RbBiIn2Cl6 (R3) by HSE -> bulk modulus B0 12 GPa
lanthanum manganese cobalt phosphide LaMnCoP2 (I-4m2, tetragonal) by HSE -> bulk modulus B0 128 GPa
Sn3WS6Se2 (P3m1) by rVV10 -> bulk modulus B0 38 GPa
Ag-Ga-Sn compound AgGaSn2 (P4/mmm, tetragonal) by GGA-PBEsol -> bulk modulus B0 63 GPa
titanium cobalt germanide TiCoGe (P63/mmc, hexagonal) by GGA-PBEsol -> bulk modulus B0 183 GPa
Cd4S3Te (Cmmm) by SevenNet-0 (machine-learned potential) -> bulk modulus B0 63 GPa
copper indium gallium selenide CuInGa4Se8 (P-42m, tetragonal) by PET-OMAD-S (machine-learned potential) -> bulk modulus B0 40 GPa
Y-Sc-Cd compound YScCd (I4mm, tetragonal) by HSE -> bulk modulus B0 57 GPa
rhodium scandium bromide RhScBr6 (C2, monoclinic) by rVV10 -> bulk modulus B0 20 GPa
In3BP4 (Amm2) by SG4 -> bulk modulus B0 76 GPa
ordered GeS0.25Se0.75 (R-3m, rhombohedral) by r²SCAN -> bulk modulus B0 64 GPa
Sr-La-Ag-Bi compound SrLaAg2Bi2 (P-3m1, trigonal) by PET-MAD-S 1.6 (machine-learned potential) -> bulk modulus B0 43 GPa
ordered Ba0.5Sr0.5F (R-3m, rhombohedral) by HSE -> bulk modulus B0 35 GPa
scandium aluminum tin carbide Sc6AlSnC2 (Fm-3m, cubic) by GGA-PBEsol -> bulk modulus B0 108 GPa
HfPdGe2 (P4/mmm) by GGA-PBEsol -> bulk modulus B0 143 GPa
iridium aluminum fluoride IrAlF6 (R-3, rhombohedral) by GGA-PBEsol -> bulk modulus B0 47 GPa